hexagonal dipotassium hexafluoromanganate was studied in r²SCAN+U, where its average self-force constant of K equals 36 N/m, its average self-force constant of Mn equals 679 N/m and its average self-force constant of F equals 141 N/m.
wurtz-kesterite Li$_{2}$ZnSnS$_{4}$ was studied in r2SCAN meta-GGA, where its average self-force constant of Li equals 47 N/m, its average self-force constant of Zn equals 107 N/m, its average self-force constant of Sn equals 242 N/m and its average self-force constant of S equals 130 N/m.
Within r²SCAN+rVV10, Mg2P2Se6 [R-3] is found to have an average self-force constant of Mg of 72 N/m, an average self-force constant of P of 307 N/m and an average self-force constant of Se of 126 N/m.
SbP5 [Cm] was studied in r²SCAN+rVV10, where its average self-force constant of Sb equals 147 N/m and its average self-force constant of P equals 171 N/m.
Within r²SCAN+rVV10, IrSbSe4 [C2/m] is found to have an average self-force constant of Ir of 296 N/m, an average self-force constant of Sb of 184 N/m and an average self-force constant of Se of 141 N/m.
Within r²SCAN+U, Ba3Fe2TiO9 [P63mc] is found to have an average self-force constant of Ba of 115 N/m, an average self-force constant of Fe of 295 N/m, an average self-force constant of Ti of 354 N/m and an average self-force constant of O of 152 N/m.
Ba2Cu(AsO4)2 [C2/m] was studied in r2SCAN meta-GGA, where its average self-force constant of Ba equals 95 N/m, its average self-force constant of Cu equals 226 N/m, its average self-force constant of As equals 790 N/m and its average self-force constant of O equals 246 N/m.
KGd(SO$_{4}$)$_{2}$·H$_{2}$O [P2$_{1}$/c, #14] was studied in r2SCAN meta-GGA, where its average self-force constant of K equals 29 N/m, its average self-force constant of Gd equals 226 N/m, its average self-force constant of H equals 281 N/m, its average self-force constant of S equals 1245 N/m and its average self-force constant of O equals 387 N/m.
CsBa$_{2}$SnS$_{4}$Cl [I4/mcm, #140] was studied in r²SCAN+rVV10, where its average self-force constant of Cs equals 32 N/m, its average self-force constant of Ba equals 68 N/m, its average self-force constant of Sn equals 249 N/m, its average self-force constant of S equals 100 N/m and its average self-force constant of Cl equals 37 N/m.
LiMnFeF$_{6}$ [P321, #150] was studied in r²SCAN+U, where its average self-force constant of Li equals 42 N/m, its average self-force constant of Mn equals 162 N/m, its average self-force constant of Fe equals 345 N/m and its average self-force constant of F equals 112 N/m.
BaTe2F10 [C2/c] was studied in r²SCAN+rVV10, where its average self-force constant of Ba equals 90 N/m, its average self-force constant of Te equals 490 N/m and its average self-force constant of F equals 122 N/m.
Ru$_{7}$B$_{3}$ [P6$_{3}$mc, #186] was studied in r2SCAN meta-GGA, where its average self-force constant of Ru equals 211 N/m and its average self-force constant of B equals 166 N/m.
Ba$_{2}$ZnBiAs [P2$_{1}$/m, #11] was studied in r²SCAN+rVV10, where its average self-force constant of Ba equals 57 N/m, its average self-force constant of Zn equals 81 N/m, its average self-force constant of Bi equals 63 N/m and its average self-force constant of As equals 101 N/m.
Within r2SCAN meta-GGA, La4CuO7 [C2/m] is found to have an average self-force constant of La of 197 N/m, an average self-force constant of Cu of 220 N/m and an average self-force constant of O of 127 N/m.
PdGeS$_{3}$ [C2/m, #12] was studied in r²SCAN+rVV10, where its average self-force constant of Pd equals 200 N/m, its average self-force constant of Ge equals 253 N/m and its average self-force constant of S equals 166 N/m.
BaCaRu$_{2}$O$_{8}$ [R$\bar{3}$, #148] was studied in r2SCAN meta-GGA, where its average self-force constant of Ba equals 55 N/m, its average self-force constant of Ca equals 118 N/m, its average self-force constant of Ru equals 707 N/m and its average self-force constant of O equals 218 N/m.
K4Ru(NO2)6 [R-3] was studied in r2SCAN meta-GGA, where its average self-force constant of K equals 34 N/m, its average self-force constant of Ru equals 509 N/m, its average self-force constant of N equals 717 N/m and its average self-force constant of O equals 352 N/m.
Within r2SCAN meta-GGA, MgMnVS4 [Imm2] is found to have an average self-force constant of Mg of 107 N/m, an average self-force constant of Mn of 134 N/m, an average self-force constant of V of 148 N/m and an average self-force constant of S of 117 N/m.
Within r2SCAN meta-GGA, AgZnF$_{6}$ [R$\bar{3}$, #148] is found to have an average self-force constant of Ag of 537 N/m, an average self-force constant of Zn of 183 N/m and an average self-force constant of F of 107 N/m.
Within r²SCAN+rVV10, K$_{3}$Fe$_{2}$Se$_{4}$ [Pnma, #62] is found to have an average self-force constant of K of 32 N/m, an average self-force constant of Fe of 139 N/m and an average self-force constant of Se of 96 N/m.
LaIr$_{2}$B$_{2}$ [Fddd, #70] was studied in r2SCAN meta-GGA, where its average self-force constant of La equals 95 N/m, its average self-force constant of Ir equals 279 N/m and its average self-force constant of B equals 180 N/m.
SrPdCd2 [Cmcm] was studied in r2SCAN meta-GGA, where its average self-force constant of Sr equals 58 N/m, its average self-force constant of Pd equals 71 N/m and its average self-force constant of Cd equals 59 N/m.
Within r2SCAN meta-GGA, MgSnF$_{4}$ [P$\bar{1}$, #2] is found to have an average self-force constant of Mg of 184 N/m, an average self-force constant of Sn of 139 N/m and an average self-force constant of F of 98 N/m.
Dy$_{3}$NiGaSe$_{7}$ [P6$_{3}$, #173] was studied in r2SCAN meta-GGA, where its average self-force constant of Dy equals 101 N/m, its average self-force constant of Ni equals 71 N/m, its average self-force constant of Ga equals 173 N/m and its average self-force constant of Se equals 110 N/m.
Cs$_{2}$PbO$_{3}$ [Cmcm, #63] was studied in r2SCAN meta-GGA, where its average self-force constant of Cs equals 39 N/m, its average self-force constant of Pb equals 332 N/m and its average self-force constant of O equals 119 N/m.
Mg$_{3}$B$_{7}$O$_{13}$F boracite was studied in r2SCAN meta-GGA, where its average self-force constant of Mg equals 151 N/m, its average self-force constant of B equals 566 N/m, its average self-force constant of O equals 437 N/m and its average self-force constant of F equals 78 N/m.
lead(IV) fluoride [I4/mmm, #139] was studied in r²SCAN+rVV10, where its average self-force constant of Pb equals 455 N/m and its average self-force constant of F equals 119 N/m.
Within r²SCAN+rVV10, C$_{12}$H$_{8}$MnN$_{10}$ [P$\bar{1}$, #2] is found to have an average self-force constant of Mn of 122 N/m, an average self-force constant of C of 852 N/m, an average self-force constant of N of 600 N/m and an average self-force constant of H of 231 N/m.
Ag$_{2}$InAlO$_{4}$ [P$\bar{3}$m1, #164] was studied in r2SCAN meta-GGA, where its average self-force constant of Ag equals 134 N/m, its average self-force constant of In equals 350 N/m, its average self-force constant of Al equals 207 N/m and its average self-force constant of O equals 212 N/m.
Within r2SCAN meta-GGA, Ba$_{6}$O$_{5}$F [C2/m, #12] is found to have an average self-force constant of Ba of 82 N/m, an average self-force constant of O of 52 N/m and an average self-force constant of F of 39 N/m.
FeC$_{6}$H$_{2}$O$_{4}$N$_{2}$·2H$_{2}$O [P$\bar{1}$, #2] was studied in r²SCAN+rVV10, where its average self-force constant of Fe equals 181 N/m, its average self-force constant of C equals 810 N/m, its average self-force constant of O equals 460 N/m, its average self-force constant of N equals 600 N/m and its average self-force constant of H equals 241 N/m.
BiRhO$_{3}$ [R3c, #161] was studied in r2SCAN meta-GGA, where its average self-force constant of Bi equals 160 N/m, its average self-force constant of Rh equals 425 N/m and its average self-force constant of O equals 177 N/m.